Simulation summary

According to MS0, AuSnSb (#156) (remark: doubtful) has an energy difference ΔE with respect to the P-43m phase of -50.12 meV atom⁻¹.